Computed values

Task: estimate the DFT-PBE result for CoSnZr [P-62m, hexagonal].
Answer: shear modulus μ 65.3 GPa and tensile modulus 169 GPa

Task: estimate the DFT-r2SCAN result for Be4CaPt4 [I4/mmm, tetragonal].
Answer: shear modulus μ 59 GPa and tensile modulus 158 GPa

Task: estimate the DFT-r2SCAN result for CoLuTe [F-43m, cubic].
Answer: shear modulus μ 66 GPa and tensile modulus 167 GPa

Task: estimate the DFT-r2SCAN result for Au2SnY [Fm-3m, cubic].
Answer: shear modulus μ 16 GPa and tensile modulus 46 GPa

Task: estimate the DFT-r2SCAN result for Pt2RhY [P4/mmm, tetragonal].
Answer: shear modulus μ 83 GPa and tensile modulus 216 GPa

Task: estimate the DFT-r2SCAN result for BIr6Zr2 [Fm-3m, cubic].
Answer: shear modulus μ 153.8 GPa and tensile modulus 392 GPa

Q: What does DFT-r2SCAN give for CoNiSi2W2 [P21/m, monoclinic]?
A: The shear modulus μ is 173 GPa and the tensile modulus is 435 GPa.

Task: estimate the DFT-r2SCAN result for Ga4Ni3Pt [R3, rhombohedral].
Answer: shear modulus μ 67 GPa and tensile modulus 178 GPa

Q: What does DFT-r2SCAN give for BaNiO5Y2 [Immm, orthorhombic]?
A: The shear modulus μ is 76 GPa and the tensile modulus is 195 GPa.

Q: What does DFT-r2SCAN give for Gd4LaN5 [R-3m, rhombohedral]?
A: The shear modulus μ is 102.1 GPa and the tensile modulus is 250 GPa.

Q: What does DFT-PBE give for AuNb3 [Pm-3n, cubic]?
A: The shear modulus μ is 62.4 GPa and the tensile modulus is 168 GPa.

Q: What does DFT-r2SCAN give for CaP2Ru2 [I4/mmm, tetragonal]?
A: The shear modulus μ is 81.8 GPa and the tensile modulus is 194 GPa.

Q: What does DFT-r2SCAN give for PdScSi [Pnma, orthorhombic]?
A: The shear modulus μ is 52 GPa and the tensile modulus is 139 GPa.

Q: What does DFT-r2SCAN give for CuGa6Th2 [Fm-3m, cubic]?
A: The shear modulus μ is 35 GPa and the tensile modulus is 93 GPa.

Q: What does DFT-PBE give for infinite-layer FeO2Sr [P4/mmm, tetragonal]?
A: The shear modulus μ is 67.8 GPa and the tensile modulus is 167 GPa.

Task: estimate the DFT-r2SCAN result for EuGa2 [Imma, orthorhombic].
Answer: shear modulus μ 36 GPa and tensile modulus 90 GPa

Task: estimate the r²SCAN+rVV10 result for K2ZnP2O7 [P42/mnm].
Answer: shear modulus μ 29 GPa and tensile modulus 75 GPa

Task: estimate the r²SCAN+rVV10 result for AgBiBr2O [P21/m, monoclinic].
Answer: shear modulus μ 20 GPa and tensile modulus 52 GPa

Task: estimate the DFT-PBE result for AgO2 [Pa-3, cubic].
Answer: shear modulus μ 16 GPa and tensile modulus 45 GPa

Q: What does DFT-PBE give for LaZn3 [Cmcm, orthorhombic]?
A: The shear modulus μ is 22.7 GPa and the tensile modulus is 60 GPa.

Task: estimate the DFT-r2SCAN result for BCoNb [Pnma, orthorhombic] (non-spin-polarized).
Answer: shear modulus μ 163 GPa and tensile modulus 409 GPa

Task: estimate the r²SCAN+rVV10 result for ClCuTe2 [Pcca, orthorhombic].
Answer: shear modulus μ 13 GPa and tensile modulus 33 GPa

Task: estimate the DFT-PBE result for HfTa2V6 [P-3m1, trigonal].
Answer: shear modulus μ 16 GPa and tensile modulus 46 GPa

Task: estimate the DFT-r2SCAN result for Ba3Zr3O6(BO3)2 [P-62m].
Answer: shear modulus μ 47.8 GPa and tensile modulus 128 GPa